Simulation summary

Formula & Space group & System & Functional & Average outward breathing displacement of the defect's nearest neighbours [angstrom] & Maximum change in position of a host atom [angstrom] \\
\hline
ordered PtGe$_{0.25}$Si$_{0.75}$ & Pm & neutral platinum monovacancy (V$_{Pt}$) (site 3 of 4), simulation box of 32 atoms & DFT-PBEsol & -0.101 & 0.299 \\
In$_{2}$Al$_{4}$P$_{3}$As$_{3}$ & Cm & neutral arsenic monovacancy (V$_{As}$) (next to 3 Al and 1 In), simulation box of 36 atoms & DFT-r2SCAN & -0.189 & 0.701 \\
La$_{5}$YO$_{9}$ & P3m1 & neutral oxygen monovacancy (V$_{O}$) (site 2 of 9), simulation box of 45 atoms & DFT-PBEsol & 0.103 & 0.117 \\
LaIn$_{3}$ & Pm$\bar{3}$m & neutral lanthanum monovacancy (V$_{La}$), simulation box of 32 atoms & DFT-PBE & -0.123 & 0.123 \\
HfZr2N3 & Cm & neutral N vacancy (site 1 of 6), 36-atom cell & DFT-r2SCAN & 0.034 & 0.086 \\
nitratine (nitrate of soda) & R$\bar{3}$c & neutral sodium monovacancy (V$_{Na}$), simulation box of 40 atoms & DFT-PBEsol & 0.095 & 0.130 \\
LiAuS & Fddd & neutral gold monovacancy (V$_{Au}$), simulation box of 24 atoms & DFT-PBE & -0.032 & 0.167 \\
CuZr$_{2}$Sb$_{3}$ & P$\bar{4}$m2 & neutral antimony monovacancy (V$_{Sb}$) (8-fold site), simulation box of 24 atoms & DFT-PBEsol & -0.011 & 0.061 \\
ordered Ge$_{2.5}$Si$_{0.5}$N$_{4}$ & I$\bar{4}$ & neutral germanium monovacancy (V$_{Ge}$) (site 1 of 2), simulation box of 28 atoms & DFT-PBEsol & 0.015 & 0.136 \\
Pt$_{2}$Ni$_{2}$GeSi$_{3}$ & Pm & neutral silicon monovacancy (V$_{Si}$) (next to 4 Ni and 1 Pt), simulation box of 32 atoms & DFT-PBEsol & 0.076 & 0.141 \\
PtNiGeSi & P2$_{1}$/m & neutral germanium-on-platinum antisite (Ge$_{Pt}$), simulation box of 32 atoms & DFT-PBE & 0.044 & 0.351 \\
TaWSi4 & Cmmm & neutral Si vacancy (next to 5 Si, 3 Ta and 2 W), 36-atom cell & DFT-r2SCAN & 0.007 & 0.086 \\
magnesium monosulfide & P3m1 & neutral sulfur-on-magnesium antisite (S$_{Mg}$) (site 7 of 8), simulation box of 64 atoms & DFT-r2SCAN & 0.096 & 0.124 \\
ordered Sn$_{0.2}$Si$_{0.8}$C & R3m & neutral carbon-on-silicon antisite (C$_{Si}$) (site 3 of 4), simulation box of 40 atoms & DFT-PBEsol & -0.192 & 0.217 \\
ordered Hf$_{0.5}$Zr$_{0.5}$O$_{2}$ & P2$_{1}$/m & neutral hafnium monovacancy (V$_{Hf}$), simulation box of 24 atoms & DFT-PBEsol & 0.104 & 1.711 \\
Fe$_{2}$Pt$_{3}$Ni$_{3}$ & Pmm2 & neutral iron monovacancy (V$_{Fe}$) (site 1 of 2), simulation box of 32 atoms & DFT-PBEsol & -0.003 & 0.026 \\
Ni$_{3}$IrGe$_{2}$Si$_{2}$ & I4mm & neutral silicon-on-germanium antisite (Si$_{Ge}$) (6-fold site), simulation box of 32 atoms & DFT-PBE & -0.074 & 0.094 \\
ordered Hf$_{0.5}$Ti$_{0.5}$Si$_{2}$ & Amm2 & neutral titanium monovacancy (V$_{Ti}$), simulation box of 30 atoms & DFT-PBE & -0.094 & 0.158 \\
TiNb$_{2}$TaSi$_{4}$ & Pmm2 & neutral titanium-on-niobium antisite (Ti$_{Nb}$) (next to 6 Si and 4 Ti), simulation box of 32 atoms & DFT-PBEsol & -0.027 & 0.080 \\
GaAl$_{2}$Sb$_{3}$ & P3m1 & neutral gallium monovacancy (V$_{Ga}$) (site 2 of 2), simulation box of 36 atoms & DFT-r2SCAN & -0.264 & 0.269 \\
Cd2ZnSTe2 & P3m1 & neutral Te-on-Cd antisite (next to 3 S and 1 Te), 24-atom cell & DFT-PBEsol & 0.130 & 0.180 \\
C49 titanium disilicide & - & neutral silicon monovacancy (V$_{Si}$) (8-fold site), simulation box of 30 atoms & DFT-PBEsol & -0.032 & 0.123 \\
TaW$_{3}$S$_{8}$ & Pmm2 & neutral sulfur monovacancy (V$_{S}$) (site 4 of 4), simulation box of 24 atoms & PBE+D3(BJ) & -0.034 & 0.045 \\
pyrite-type osmium diselenide & - & neutral osmium monovacancy (V$_{Os}$), simulation box of 24 atoms & DFT-r2SCAN & 0.041 & 0.044 \\
Hf3Ti3C2N4 & Cm & neutral C vacancy (next to 4 Hf and 2 Ti), 36-atom cell & DFT-r2SCAN & 0.093 & 0.145 \\
PtSeTe & P3m1 & neutral tellurium-on-platinum antisite (Te$_{Pt}$), simulation box of 27 atoms & DFT-PBEsol & 0.233 & 0.488 \\
ordered Hf$_{0.5}$Zr$_{0.5}$C & R$\bar{3}$m & neutral carbon monovacancy (V$_{C}$), simulation box of 28 atoms & DFT-r2SCAN & 0.090 & 0.093 \\
ReNCl4 & I4 & neutral Re vacancy, 24-atom cell & rev-vdW-DF2 & -1.064 & 1.229 \\
Cu2TlTe2 & I4/mmm & neutral Tl vacancy, 25-atom cell & DFT-PBEsol & -0.013 & 0.091 \\
ordered TiSi$_{0.5}$Ge$_{0.5}$ & C2/m & neutral silicon-on-germanium antisite (Si$_{Ge}$), +2.4% biaxial strain in the (001) plane of the ordered structure, 36-atom supercell & DFT-PBE & -0.047 & 0.366 \\
HfTaSi & Pnma & neutral silicon monovacancy (V$_{Si}$), simulation box of 24 atoms & DFT-PBEsol & -0.011 & 0.117 \\
TaNbO5 & P2/m & neutral Ta vacancy, 28-atom cell & DFT-PBEsol & 0.144 & 0.635 \\